DFT results

MgIn2SnAs4 (space group I-42m) (+1.5% biaxial strain in the (001) plane) was studied in DFT (LDA), where its energy difference ΔE with respect to the unstrained lattice equals 2.492 meV per atom and its mean biaxial stress (tension positive) equals 0.988 GPa.
Within DFT (PBEsol), ordered CuZn0.5Cd0.5VO4 (space group C2/m, #12) (biaxial ε∥ = +3%, (001) plane) is found to have an energy difference ΔE with respect to the unstrained lattice of 9.585 meV per atom and a mean biaxial stress (tension positive) of 4.420 GPa.
c-boron phosphide ([001] axis strained uniaxially by -2.4%) was studied in GFN1-xTB (tight binding), where its energy difference ΔE with respect to the unstrained lattice equals 5.620 meV per atom and its uniaxial stress σ (positive in tension) equals -6.223 GPa.
stannite Cu2HgSiTe4 (space group I-42m) (+1.6% uniaxial strain along [100], other dimensions held) was studied in DFT (r2SCAN), where its energy difference ΔE with respect to the unstrained lattice equals 1.638 meV per atom and its uniaxial stress σ (positive in tension) equals 1.159 GPa.
Within PET-OMat-S (machine-learned potential), ε-titanium monoxide (biaxial ε∥ = +1.5%, (0001) plane) is found to have an energy difference ΔE with respect to the unstrained lattice of 6.442 meV per atom and a mean biaxial stress (tension positive) of 6.300 GPa.
Within MACE-MPA-0 (machine-learned potential), ordered Cs0.5Rb0.5NaTiO3 (space group Amm2, #38) ([100] axis strained uniaxially by +2.4%) is found to have an energy difference ΔE with respect to the unstrained lattice of 5.123 meV per atom and a uniaxial stress σ (positive in tension) of 4.209 GPa.
Within PET-MAD-S 1.6 (machine-learned potential), Na2PdH6 (space group Fm-3m, #225) ([001] axis strained uniaxially by +3%) is found to have an energy difference ΔE with respect to the unstrained lattice of 1.333 meV per atom and a uniaxial stress σ (positive in tension) of 1.299 GPa.
ordered MgS0.8Te0.2 (space group I-4m2, #119) (biaxial ε∥ = +1.5%, (001) plane) was studied in mBEEF, where its energy difference ΔE with respect to the unstrained lattice equals 1.828 meV per atom and its mean biaxial stress (tension positive) equals 0.792 GPa.
Mn2CoGe (space group F-43m, #216) ([001] axis strained uniaxially by -0.75%) was studied in CHGNet 0.3.0 (machine-learned potential), where its energy difference ΔE with respect to the unstrained lattice equals 0.023 meV per atom and its uniaxial stress σ (positive in tension) equals -0.135 GPa.
Ga4C3 (space group R-3m, #166) (biaxial ε∥ = +0.8%, (0001) plane) was studied in DFT (PBEsol), where its energy difference ΔE with respect to the unstrained lattice equals 1.947 meV per atom and its mean biaxial stress (tension positive) equals 3.134 GPa.
Zr3GeO8 (space group I-42m, #121) (+0.75% shear, axes [001] and [110]) was studied in rigid-ion Morse (force field), where its energy difference ΔE with respect to the unstrained lattice equals -0.269 meV per atom and its shear stress component equals -0.991 GPa.
palmierite-type Ba3P2O8 (+4.5% shear, axes [1-100] and [11-20]) was studied in SevenNet-l3i5+D3(BJ) (machine-learned potential), where its energy difference ΔE with respect to the unstrained lattice equals 2.903 meV per atom and its shear stress component equals 1.394 GPa.
Mg2EuAs2 (space group P-3m1) (-0.5% biaxial strain in the (0001) plane) was studied in CHGNet 0.3.0 (machine-learned potential), where its energy difference ΔE with respect to the unstrained lattice equals 0.302 meV per atom and its mean biaxial stress (tension positive) equals -0.379 GPa.
ordered Cd0.375Hg0.25Zn0.375S (space group P3m1, #156) (biaxial ε∥ = -3%, (0001) plane) was studied in DFT (r2SCAN), where its energy difference ΔE with respect to the unstrained lattice equals 13.66 meV per atom and its mean biaxial stress (tension positive) equals -3.219 GPa.
Within rev-vdW-DF2, Hf2SnS4TeSe (space group Cm, #8) (+2.25% shear, axes [100] and [010]) (remark: doubtful) is found to have an energy difference ΔE with respect to the unstrained lattice of 0.427 meV per atom.
Within PET-OMAD-S (machine-learned potential), Zr3N4 (space group R-3m) (+0.8% biaxial strain in the (0001) plane) is found to have an energy difference ΔE with respect to the unstrained lattice of 2.306 meV per atom and a mean biaxial stress (tension positive) of 3.735 GPa.
Within r2SCAN+rVV10, ordered K0.5Na0.5PbBr3 (space group R3, #146) (uniaxially strained by +2.4% along [1-100], zero transverse strain) is found to have an energy difference ΔE with respect to the unstrained lattice of 1.770 meV per atom and a uniaxial stress σ (positive in tension) of 0.663 GPa.
Within DFT (r2SCAN), ordered In0.2Al0.8P0.8Sb0.2 (space group R3m, #160) ([11-20] axis strained uniaxially by +1.5%) is found to have an energy difference ΔE with respect to the unstrained lattice of 1.788 meV per atom and a uniaxial stress σ (positive in tension) of 1.641 GPa.
Within DFT (PBEsol), cadmium tin arsenide (CdSnAs2) (space group P-4m2, #115) (biaxial ε∥ = +1.2%, (001) plane) is found to have an energy difference ΔE with respect to the unstrained lattice of 1.525 meV per atom and a mean biaxial stress (tension positive) of 0.770 GPa.
Within MACE-MPA-0 (machine-learned potential), InGa2N3 (space group I-4m2, #119) ([001] axis strained uniaxially by -1.5%) is found to have an energy difference ΔE with respect to the unstrained lattice of 1.067 meV per atom and a uniaxial stress σ (positive in tension) of -1.695 GPa.
Within rVV10, rhombohedral Bi2Te3 (space group R-3m) (+3% uniaxial strain along [11-20], other dimensions held) is found to have an energy difference ΔE with respect to the unstrained lattice of 6.453 meV per atom and a uniaxial stress σ (positive in tension) of 1.849 GPa.
Ba2PbSnSe3S (space group Pm, #6) ([001] axis strained uniaxially by -1%) was studied in DFT (PBEsol), where its energy difference ΔE with respect to the unstrained lattice equals 0.250 meV per atom and its uniaxial stress σ (positive in tension) equals -0.270 GPa.
zincblende gallium(III) arsenide (space group F-43m, #216) ([111] axis strained uniaxially by +2.4%) was studied in Tersoff (force field), where its energy difference ΔE with respect to the unstrained lattice equals 4.012 meV per atom and its uniaxial stress σ (positive in tension) equals 2.389 GPa.
Ga2AlB3N2P4 (space group Cm, #8) (biaxial ε∥ = -0.75%, (001) plane) was studied in DFT (r2SCAN), where its energy difference ΔE with respect to the unstrained lattice equals 1.382 meV per atom and its mean biaxial stress (tension positive) equals -2.264 GPa.